DFT results

schafarzikite-type zinc antimonite by r2SCAN with independent particles and HSE06's gap, where absorption reaches 1 per μm (remark: by direct transitions alone, 0.13 eV above the indirect gap) -> E(α = 1 μm⁻¹) 3.75 eV